First-principles data

clean β-Ga$_{2}$O$_{3}$(010) surface, band of the Mo-O stretch of O bonded to two Ga and Mo (mixed with the Ga-O stretch of O bonded to two Ga and Mo; skeletal bend at Ga bonded to five O; one mode per cell) at the reacting site after the step MoO2Cl2 → MoO2Cl* + Cl*, 1.4 nm² cell by PBEsol (remark: other bonds also changed, which the equation doesn't show; the product may have lower forms) => mean internuclear distance r of the bonds taking part in the stretch 1.941 angstrom
α-cristobalite SiO2(101) with 4.9 single silanols per nm², reaction Zr-O-H* + LaCp3 → Zr-O-La(C5H5)2* + CpH (next cycle's ligand exchange; following O-H* + ZrCl4 → O-ZrCl3* + HCl and then O-ZrCl3* + H2O → O-ZrCl2(OH)* + HCl and then O-ZrCl2(OH)* + H2O → O-ZrCl(OH)2* + HCl and then O-ZrCl(OH)2* + H2O → O-Zr(OH)3* + HCl; the grafted Zr is bonded to one O and one OH of the surface), 1.63 nm² cell by r²SCAN+rVV10 => vacuum-aligned highest occupied eigenvalue of the slab in the final state without any gas-phase product -5.69 eV, E$_{LUMO}$ − E$_{vac}$ of the slab after reaction, with any gaseous byproduct removed -1.87 eV, post-step minus pre-step surface dipole moment per cell (outward positive, any released gas excluded) -0.51 e Å
monoclinic HfO$_{2}$, Cu$_\text{i}$–La$_\text{Hf}$ center, charge -1, spin 1/2, about C1 symmetry, nucleus: La with 7 O at 2.24 to 2.46 Å, part of the defect, 3.05 Å from the atom with the most spin by DD-PBE0 on HSE06 geometries (remark: this charge is never the stable one) => Voronoi atomic spin population ρ 0.000 electrons
single zirconium adatom supported on monolayer ZrS$_{2}$ in the 1T phase by rev-vdW-DF2 (remark: the same calculation in r2SCAN+rVV10 missed its lab check on metal adatoms) => E$_{ad}$, free-atom reference (negative for exothermic adsorption) -6.031 eV
OH-terminated bixbyite In$_{2}$O$_{3}$(111) with a bridging OH density of 3.4 nm⁻², surface O atom (bonded to H and 3 In; 0.9 Å below the adsorbate-free surface's top heavy atom) beside reacted HBr (split into Br (on In) and H (on O)), coverage 0.56 per nm² by HSE06 ΔSCF on r²SCAN+rVV10 geometries (remark: its lab check passed, but had no case like this; other products may be lower) => O 1s binding energy (referenced to the vacuum level of the adsorbate-free surface, calibrated to one measured line) 536.23 eV, O 1s relative binding energy (substrate line set to zero) 2.40 eV
tetragonal SrTiO$_{3}$, V$_\text{O}$–Al$_\text{Ti}$ center, charge +2, spin 1/2, on the O site with 4 Sr and 2 Ti at a mean 2.49 Å, about C1 symmetry, nucleus: Sr with 12 O at 2.65 to 2.91 Å, 2.79 Å from the atom with the most spin by r²SCAN on HSE06 geometries (remark: some of the distortion may be the host's own) => electric quadrupole coupling constant of strontium-87 -13.9 MHz, Voronoi atomic spin population ρ -0.004 electrons
Langmuir–Hinshelwood step WBr5* + AlH2* → WBr4* + AlH2Br* on W(110) by r²SCAN+rVV10//rev-vdW-DF2 (remark: this method puts whole depositions too far uphill) => reaction energy at infinite separation of the adsorbed species -1.05 eV
non-crystalline Na$_{2}$Si$_{2}$O$_{5}$, reaction Na-O + H2 → Na-H + H-O of one molecule with one Na-O bond, at one 2.34 Å bond picked for a low transition state and for a low product, with the attacked Na bonded to 4 O, and the leaving O to 1 Si and 3 Na at angles of 101°, 104° and 135° to the bond by r²SCAN+rVV10 (remark: a learned potential made the glass) => ZPE correction to the energy of the reactant complex (relative to the isolated molecule and pristine glass) 0.11 eV
pristine Ir(111), C atom (bonded to 2 H, N and C; one of 4 alike) of intact adsorbed Hf(NEtMe)4, coverage 0.63 per nm² by RPBE ΔSCF on r²SCAN+rVV10 geometries (remark: its lab check passed, but had no case like this; a charge-transfer final state, so the main line may lie higher) => C 1s BE (vs. E$_{F}$, one-point calibration to experiment) 285.53 eV
Si in Fd-3m, Rh substituting for Si at an undissociated screw dislocation, Burgers vector 1/2⟨110⟩, line along ⟨110⟩, core structure: glide set, reconstructed with a double period, one defect per 15.4 Å of line by r²SCAN (remark: this method missed its lab check) => binding energy to the dislocation (positive = attractive) for a mid-gap Fermi level, charge state -1 at the core and +1 in the bulk 1.02 eV, defect–dislocation interaction energy at defect charge q = 0, with attraction counted as positive 0.81 eV, defect–dislocation interaction energy at defect charge q = -1, with attraction counted as positive 1.40 eV
alpha-Al$_{2}$O$_{3}$ in R-3c, V$_\text{O}$–V$_\text{O}$ center, net spin 1 μB at charge +3 and 0 μB at charge +2 by HISS (remark: one charge is never the lowest (negative U); a lower electronic state was found; the pair isn't bound at some charges; such barriers missed their lab check, and real ones can be far lower) => classical hole capture barrier at charge +2 from the configuration coordinate diagram 0.66 eV, ΔE$_{b}$ for h⁺ capture (Marcus), initial charge state +2 0.65 eV
clean Mo(100) + 2.5 F/nm², recoil ejection of Mo from the surface, kick along the outward normal to the Mo atom, which has 9 Mo-Mo and 1 Mo-F bonds to the surface and lies 1.70 Å below the highest atom, 0.79 nm² cell at 0 K, one trajectory after a recoil of 7.291 eV by r²SCAN molecular dynamics => restoring force F acting on the recoiling Mo atom at 15.09 fs 5.25 eV/Å, restoring force F acting on the recoiling Mo atom at 32.52 fs 2.27 eV/Å, restoring force F acting on the recoiling Mo atom at 51.47 fs 1.67 eV/Å, restoring force F acting on the recoiling Mo atom at 71.09 fs 1.55 eV/Å, restoring force F acting on the recoiling Mo atom at 100.51 fs 1.17 eV/Å, restoring force F acting on the recoiling Mo atom at 133.2 fs 0.83 eV/Å
4H-SiC, complex of a H interstitial defect and a vanadium dopant on a Si site, in its lowest form at each charge by DD-r²SCAN (remark: not checked against measurements) => relaxation volume for q = +2, E$_{F}$ at the VBM 6.6 Å^3, Ω$_{rel}$ for q = +2 with E$_{F}$ at the conduction-band minimum 7.6 Å^3, dΔE_f/dε for (001) in-plane biaxial strain (positive in tension), q = +2, ε$_{F}$ = 0 at the VBM -260 meV/%, first derivative of the defect formation energy with respect to tensile strain, [100] uniaxial stress, q = +2, Fermi level pinned at the top of the valence band -104 meV/%
N_O in amorphous In-Zn oxide (In:Zn = 5:1), at an O site originally bonded to In at 2.05 Å, In at 2.09 Å, In at 2.09 Å, Fermi level at the conduction band minimum, against ½N2 and ½O2 by r²SCAN (remark: a learned potential made the glass; not checked against measurements, and a related check on crystals missed; a single hole may be bound too weakly; one site in one model; may include the glass's own relaxation) => E$_{f}$ (q = 0) 4.56 eV
transition state 2 for aqueous-phase rupture of the In–P bond by H₂O in an In(OH)$_{2}$(H$_{2}$O)-PH$_{2}$ cluster representing InP, no further explicit waters, etchant at 1 mol/L, hydrolysis; at this point: In-P breaks by ωB97M-V/SMD//B3LYP-D4 => Wiberg bond index of the In–P bond to the leaving group 0.08, intrinsic atomic orbital (IAO) charge on the In center 1.61 e, charge of the departing P atom in the intrinsic atomic orbital basis 0.06 e
Si$_{2}$H$_{6}$ on the bare (0001) facet of hexagonal La$_{2}$O$_{3}$, coverage 0.83 per nm², intact by ωB97M-V//r²SCAN+rVV10 (remark: not checked against measurements; at best metastable, as a reacted form is lower in r2SCAN+rVV10) => energy of adsorption, negative when adsorption is favorable -0.68 eV